Computed values

At the r2SCAN ΔSCF on r2SCAN+rVV10 geometries level, a surface O atom (bonded to 2 Al, and to Co of the adsorbate; accepting an H bond from O; 0.1 Å below the adsorbate-free surface's top heavy atom) beside the adsorbed product of the step O-H* + CoCp2 → O-Co(C5H5)* + CpH on hydroxylated α-Al2O3(0001), with 15.3 bridging OH per nm² (coverage 0.73 per nm²) (remark: its lab check passed, but had no case like this; the program warned about the relaxation's electronic state; the product may have lower forms) shows a binding energy E_b of the oxygen 1s level with respect to the vacuum level of the surface without adsorbates (calibrated to one measured line) of 533.10 eV, an E_B(O 1s) − E_B(substrate O 1s) of -1.14 eV, an O 1s core-level shift excluding final-state screening, relative to the same line of the substrate of -0.99 eV and a final-state (screening) contribution to the O 1s binding energy shift from the substrate line of -0.15 eV.
At the PBEsol ΔSCF on r2SCAN+rVV10 geometries level, an O atom (bonded to Ga and As of the surface; accepting an H bond from O) of reacted H2O2 (split into H2O (on Ga) and O (on As and Ga)) on bare GaAs(110) (coverage 0.74 per nm²) (remark: its lab check passed, but had no case like this; other products may be lower) shows a binding energy E_b of the oxygen 1s level with respect to the vacuum level of the surface without adsorbates (calibrated to one measured line) of 535.29 eV.
At the PBEsol ΔSCF on r2SCAN+rVV10 geometries level, an O atom (in CH3O3S; bonded to S, and to Sn of the surface) of the adsorbed product of the step OH* + MeSO3H → O3SMe* + H2O on hydroxylated SnO2(110) surface of rutile carrying 4.7 terminal plus 4.7 bridging OH per nm² (coverage 0.78 per nm²) (remark: its lab check passed, but had no case like this; the product may have lower forms) shows a binding energy E_b of the oxygen 1s level with respect to the vacuum level of the surface without adsorbates (calibrated to one measured line) of 537.26 eV and an E_B(O 1s) − E_B(substrate O 1s) of 1.32 eV.
According to PBEsol ΔSCF on r2SCAN+rVV10 geometries, a surface O atom (bonded to 2 Zr, and to Ti of the adsorbate; 0.1 Å above the adsorbate-free surface's top heavy atom) beside reacted Ti(OiPr)4 (split into C9H21O3Ti (on O and Zr) and C3H7O (on Zr)) on bare m-ZrO2(-111) surface (coverage 0.56 per nm²) (remark: its lab check passed, but had no case like this; other products may be lower) has a binding energy E_b of the oxygen 1s level with respect to the vacuum level of the surface without adsorbates (calibrated to one measured line) of 535.13 eV and an E_B(O 1s) − E_B(substrate O 1s) of -0.21 eV.
At the r2SCAN ΔSCF on r2SCAN+rVV10 geometries level, a surface O atom (bonded to H and 2 Hf, and to Ta of the adsorbate; donating an H bond to O; 0.5 Å below the adsorbate-free surface's top heavy atom) beside the adsorbed product of the step O-H* + Ta(NMe2)5 → O-Ta(NMe2)4* + HNMe2 on hydroxylated monoclinic HfO2(001) surface (7.6 bridging OH/nm²) (coverage 0.95 per nm²) (remark: its lab check passed, but had no case like this; the product may have lower forms) shows a binding energy E_b of the oxygen 1s level with respect to the vacuum level of the surface without adsorbates (calibrated to one measured line) of 536.75 eV, an E_B(O 1s) − E_B(substrate O 1s) of 1.44 eV, an O 1s core-level shift excluding final-state screening, relative to the same line of the substrate of 0.78 eV and a final-state (screening) contribution to the O 1s binding energy shift from the substrate line of 0.66 eV.
At the RPBE ΔSCF on r2SCAN+rVV10 geometries level, an O atom (bonded to H, and to Ti of the surface) of intact adsorbed OH on TiN(111) with a full NH adlayer extending the nitrogen sublattice (coverage 1.08 per nm²) (remark: its lab check passed, but had no case like this; an idealized termination; a bond of the surface opens) shows a binding energy of the O 1s photoemission line (zero at the Fermi level, calibrated using one measured line) of 532.20 eV.
According to r2SCAN ΔSCF on r2SCAN+rVV10 geometries, an O atom (in C3NiO3; bonded to C; one of 3 alike) of the adsorbed product of the step Ni(CO)4 → Ni(CO)3* + CO* on bare Al(111) (coverage 0.91 per nm²) (remark: its lab check passed, but had no case like this; the product may have lower forms) has a binding energy of the O 1s photoemission line (zero at the Fermi level, calibrated using one measured line) of 532.95 eV.
According to PBEsol ΔSCF on r2SCAN+rVV10 geometries, a surface O atom (bonded to H and Si, and to Mn of the adsorbate; level with the adsorbate-free surface's top heavy atom) beside the adsorbed product of the step O-Mn(EtCp)* + H2O → O-Mn(OH)* + EtCpH (earlier: Mn(EtCp)2 binds at O-H and loses EtCp as EtCpH) on α-cristobalite SiO2(101) slab with single (Q3) silanols at a coverage of 4.9 nm⁻² (coverage 0.61 per nm²) (remark: its lab check passed, but had no case like this; the product may have lower forms) has a binding energy E_b of the oxygen 1s level with respect to the vacuum level of the surface without adsorbates (calibrated to one measured line) of 539.55 eV and an E_B(O 1s) − E_B(substrate O 1s) of 1.61 eV.
According to HSE06 ΔSCF on r2SCAN+rVV10 geometries, an O atom (in O3Ru; bonded to Ru, and to In of the surface) of reacted RuO4 (split into O3Ru (on In and P) and O (on In and P)) on clean InP(110) surface (coverage 0.68 per nm²) (remark: its lab check passed, but had no case like this; other products may be lower; less sure, as electrons probably drifted into a level that the hole pulls down) has a binding energy E_b of the oxygen 1s level with respect to the vacuum level of the surface without adsorbates (calibrated to one measured line) of 534.84 eV.
At the PBEsol ΔSCF on r2SCAN+rVV10 geometries level, an O atom (in C6H19N3OTa; bonded to H and Ta; accepting an H bond from O, donating an H bond to O) of the adsorbed product of the step O-Ta(NMe2)4* + H2O → O-Ta(NMe2)3(OH)* + HNMe2 (earlier: Ta(NMe2)5 binds at O-H and loses NMe2 as HNMe2) on am-Ta2O5 with a surface OH concentration of 4.7 per nm² (coverage 0.79 per nm²) (remark: its lab check passed, but had no case like this; one small patch, and a learned potential made the glass; the surface is metastable, as it has a lower form; the product may have lower forms) shows a binding energy E_b of the oxygen 1s level with respect to the vacuum level of the surface without adsorbates (calibrated to one measured line) of 535.97 eV and an E_B(O 1s) − E_B(substrate O 1s) of 0.62 eV.
According to r2SCAN ΔSCF on r2SCAN+rVV10 geometries, an O atom (in C12H10Co2O6; bonded to C; one of 5 alike) of reacted dicobalt hexacarbonyl tert-butylacetylene (rearranged) on O-covered Mo(110) (0.50 ML, threefold sites, 2×1) (coverage 0.55 per nm²) (remark: its lab check passed, but had no case like this; other products may be lower) has a binding energy of the O 1s photoemission line (zero at the Fermi level, calibrated using one measured line) of 532.46 eV.
According to HSE06 ΔSCF on r2SCAN+rVV10 geometries, a surface O atom (bonded to Ti; accepting an H bond from O; 0.4 Å below the adsorbate-free surface's top heavy atom) beside reacted Ti(NMe2)4 (turned into C8H25N4Ti (with H from the slab, on O)) on hydroxylated anatase TiO2(001), with 4.7 terminal OH per nm² (coverage 0.78 per nm²) (remark: its lab check passed, but had no case like this; the real surface's full reconstruction is left out; other products may be lower) has a binding energy E_b of the oxygen 1s level with respect to the vacuum level of the surface without adsorbates (calibrated to one measured line) of 535.05 eV and an E_B(O 1s) − E_B(substrate O 1s) of -0.70 eV.
At the r2SCAN ΔSCF on r2SCAN+rVV10 geometries level, a surface O atom (bonded to 2 Ga, and to Ti of the adsorbate; 1.8 Å below the adsorbate-free surface's top heavy atom) beside the adsorbed product of the step O-H* + Ti(OiPr)4 → O-Ti(OiPr)3* + iPrOH on OH-terminated β-Ga2O3(010) with 5.8 terminal and 5.8 bridging hydroxyls per nm² (coverage 0.73 per nm²) (remark: its lab check passed, but had no case like this; the product may have lower forms) shows a binding energy E_b of the oxygen 1s level with respect to the vacuum level of the surface without adsorbates (calibrated to one measured line) of 535.64 eV, an E_B(O 1s) − E_B(substrate O 1s) of -0.10 eV, an O 1s core-level shift excluding final-state screening, relative to the same line of the substrate of 0.03 eV and a final-state (screening) contribution to the O 1s binding energy shift from the substrate line of -0.13 eV.
According to r2SCAN ΔSCF on r2SCAN+rVV10 geometries, an O atom (in O3Ru; bonded to Ru) of reacted RuO4 (split into O2Ru (on Ge and Si), O (on Si) and O (on Ge and Si)) on OH/H-terminated Si0.5Ge0.5(100) (OH on Si and H on Ge of each dimer, alternating sides along the row) (coverage 0.82 per nm²) (remark: its lab check passed, but had no case like this; one random arrangement of the alloy; other products may be lower; less sure, as electrons probably drifted into a level that the hole pulls down) has a binding energy E_b of the oxygen 1s level with respect to the vacuum level of the surface without adsorbates (calibrated to one measured line) of 534.68 eV.
At the r2SCAN ΔSCF level, an O atom (bonded to 3 W at 2.01 to 2.19 Å; 3.2 Å from the defect's centre; 1.1 Å outside the electrode's outer plane) at La on Hf's site (2.7 Å into the monoclinic HfO2(010) from the electrode's outer plane) in a stack of monoclinic HfO2(010) between W(110) electrodes with 5.6 more O per nm² (remark: atoms' shifts narrowly missed their lab check; one small model of the interface; includes a wider rearrangement of the stack; atoms move off their sites; the oxide's binding energies are probably too high) shows an O 1s CEBE (zero at E_F, scale calibrated to one measured line) of 530.58 eV.
According to HSE06 ΔSCF on r2SCAN+rVV10 geometries, an O atom (in C5H7O2, which has no bond to the surface; bonded to C; accepting 2 H bonds from O; one of 2 alike) of reacted acetylacetone (enol) (split into C5H7O2 (with no bond to the surface) and H (on O)) on hydroxylated MgO(111) substrate with 13.1 × 10¹⁴ bridging OH groups/cm² (coverage 1.09 per nm²) (remark: other products may be lower) has a binding energy E_b of the oxygen 1s level with respect to the vacuum level of the surface without adsorbates (calibrated to one measured line) of 534.36 eV and an E_B(O 1s) − E_B(substrate O 1s) of 2.27 eV.
At the PBEsol ΔSCF on r2SCAN+rVV10 geometries level, an O atom (in C12H9Co2O6; bonded to C, and to Si of the surface; O-C 1.23 Å, O-surface Si 1.74 Å) of reacted dicobalt hexacarbonyl tert-butylacetylene (split into C12H9Co2O6 (on N and Si) and H (on N)) on bare β-Si3N4(0001) (coverage 0.67 per nm²) (remark: its lab check passed, but had no case like this; the surface is metastable, as it has a lower form; other products may be lower) shows a binding energy E_b of the oxygen 1s level with respect to the vacuum level of the surface without adsorbates (calibrated to one measured line) of 539.19 eV.
According to PBEsol ΔSCF on r2SCAN+rVV10 geometries, an O atom (bonded to H and C) of intact adsorbed CF3COOH on bare Ge(100) in the p(2×2) buckled-dimer reconstruction (coverage 0.78 per nm²) has a binding energy E_b of the oxygen 1s level with respect to the vacuum level of the surface without adsorbates (calibrated to one measured line) of 537.42 eV.
According to HSE06 ΔSCF on r2SCAN+rVV10 geometries, an O atom (in C5H7O2; bonded to C, and to 2 Y of the surface) of reacted acetylacetone (enol) (split into C5H7O2 (on Y) and H (on O)) on hydroxylated bixbyite Y2O3(111), with 3.1 bridging OH per nm² (coverage 0.52 per nm²) (remark: its lab check passed, but had no case like this; other products may be lower) has a binding energy E_b of the oxygen 1s level with respect to the vacuum level of the surface without adsorbates (calibrated to one measured line) of 535.68 eV and an E_B(O 1s) − E_B(substrate O 1s) of 2.87 eV.
At the PBEsol ΔSCF on r2SCAN+rVV10 geometries level, an O atom (in a molecule with no bond to the surface; bonded to C and Si) of intact adsorbed SiMe3(OEt) on Ru(0001) slab with an ordered (2×2) overlayer of O adatoms in threefold hcp positions (¼ monolayer) (coverage 0.99 per nm²) (remark: its lab check passed, but had no case like this) shows a binding energy of the O 1s photoemission line (zero at the Fermi level, calibrated using one measured line) of 531.76 eV.
At the PBEsol ΔSCF on r2SCAN+rVV10 geometries level, a surface O atom (bonded to 2 La, and to Ti of the adsorbate; 0.1 Å below the adsorbate-free surface's top heavy atom) beside the adsorbed product of the step O-Ti(NMe2)3* + H2O → O-Ti(NMe2)2(OH)* + HNMe2 (earlier: Ti(NMe2)4 binds at O-H and loses NMe2 as HNMe2) on (0001)-oriented hexagonal La2O3 with a hydroxylated surface carrying 10.0 OH sites per nm² (coverage 0.83 per nm²) (remark: its lab check passed, but had no case like this; one of several forms of this termination; the surface is metastable, as it has a lower form; the product may have lower forms; a little less sure, as it converged slowly) shows a binding energy E_b of the oxygen 1s level with respect to the vacuum level of the surface without adsorbates (calibrated to one measured line) of 533.23 eV.
At the r2SCAN ΔSCF on r2SCAN+rVV10 geometries level, a surface O atom (bonded to 3 Zn, and to In of the adsorbate; 1.7 Å below the adsorbate-free surface's top heavy atom) beside reacted InMe3 (split into C2H6In (on F and O) and CH3 (on Zn)) on fluorinated ZnO(10-10) (wurtzite) with F at 11.9 per nm² (coverage 0.75 per nm²) (remark: its lab check passed, but had no case like this; the surface is metastable, as it has a lower form; other products may be lower) shows a binding energy E_b of the oxygen 1s level with respect to the vacuum level of the surface without adsorbates (calibrated to one measured line) of 537.04 eV, an E_B(O 1s) − E_B(substrate O 1s) of -0.13 eV, an O 1s core-level shift excluding final-state screening, relative to the same line of the substrate of -0.21 eV and a final-state (screening) contribution to the O 1s binding energy shift from the substrate line of 0.08 eV.
At the r2SCAN ΔSCF level, an O atom (bonded to 3 Ti at 2.18 to 2.19 Å and 2 Zr at 2.27 to 2.36 Å; 2.9 Å from the defect's centre; 1.3 Å outside the electrode's outer plane that the polarization points away from) at H on O's site (1.2 Å outside the electrode's outer plane that the polarization points away from) in a stack of orthorhombic Hf0.5Zr0.5O2 between TiN(111) electrodes with 5.6 more O per nm² (remark: atoms' shifts narrowly missed their lab check; one small model of the interface; the oxide has a head-to-head domain wall; the oxide's binding energies are probably too high) shows an O 1s CEBE (zero at E_F, scale calibrated to one measured line) of 531.43 eV.
According to r2SCAN ΔSCF on r2SCAN+rVV10 geometries, an O atom (in ORu; bonded to Ru, and to 2 Ta of the surface) of reacted RuO4 (split into ORu (on Ta) and 3 × O (on Ta)) on bare Ta(110) (coverage 0.81 per nm²) (remark: its lab check passed, but had no case like this; other products may be lower) has a binding energy of the O 1s photoemission line (zero at the Fermi level, calibrated using one measured line) of 530.50 eV.